Formula  Space group  System  Theory  Remark  Result
Li2CuHgSb2  P3m1  1 + 1 superlattice  PW91  -  density of states within about 0.4 eV of the Fermi energy 0.281 states/eV per atom
MoSTe  -  freestanding sheet, two layers, turned 180°, S over Te  DFT-LDA  doubtful  workfunction 3.52 eV
InTe  -  freestanding sheet, two layers, turned 180°, Te over In  PBE+D3(BJ)  -  unit cell dimension a 4.296 Å; mean nearest-neighbor separation 2.816 Å; distance between the outermost atomic planes 14.38 Å; interlayer separation d (center to center) 8.783 Å
CuAgIn2S4  P-4m2  1 + 1 superlattice  DFT-LDA  -  average volume per atom 21.8 Å³/atom
Br3Cl3K2Se  R3m  1 + 1 superlattice  MACE-MPA-0 (machine-learned potential)  -  formation energy -1.14 eV atom⁻¹
NW  P63/mmc  -  SCAN  -  density of states within about 0.4 eV of the Fermi energy 0.405 states/eV per atom
BiSbSe2Te  -  freestanding sheet, two layers, parallel, Se over Se  HSE06 hybrid DFT  -  calculated minimum vertical band gap 1.378 eV
CuLiO6Ta2  R-3  2 + 2 superlattice  SevenNet-0+D3(BJ) (machine-learned potential)  -  GH 71.88 GPa; Hill-averaged Young's modulus 190.5 GPa; Voigt-Reuss-Hill Poisson ratio ν_VRH 0.325; vL (polycrystal) 5.876 km s⁻¹; transverse acoustic velocity vT in polycrystalline form 2.991 km s⁻¹; θD^el 449.8 K
ZrS2  -  sheet, two layers, turned 180°, S over S  GGA-PBE  -  CBM depth below vacuum 5.53 eV
MoTe2  -  sheet, two layers, parallel, Te over a hollow  DFT-LDA  -  calculated electronic band gap 0.87 eV
LuO3Y  P-3m1  2 + 2 superlattice  mBJ  -  orientationally averaged effective hole mass (harmonic average) 1.138 m₀
AlGaIn2Sb4  R3m  1 + 1 superlattice  PET-OMat-S (machine-learned potential)  -  formation energy -0.11 eV atom⁻¹
HfTaNbC3  P3m1  -  r2SCAN meta-GGA  -  average volume per atom 11.6 Å³/atom
FeNiPdPt  P4/mmm  2 + 2 superlattice  GGA-PBEsol  -  density 13.17 g/cm³; mean nearest-neighbor separation 2.592 Å; unit cell dimension a 3.781 Å; cell parameter along the c axis 14.68 Å; average distance between Ni and its 12 nearest neighbours 2.588 Å; average distance between Pt and its 12 nearest neighbours 2.710 Å
BiSSbTe2  -  freestanding sheet, two layers, turned 180°, Te over Te  PBE+D3(BJ)  -  calculated minimum vertical band gap 0.842 eV
CHfW  P3m1  -  PET-MAD-S 1.6 (machine-learned potential)  -  average volume per atom 13.8 Å³/atom